DFT results

LDA predicts that cubic NiZn₃ in Pm-3m, #221 (compare: mixture) has a volume in the local-density approximation of 11.94 Å^3/atom and a LDA formation energy of -0.189 eV/atom.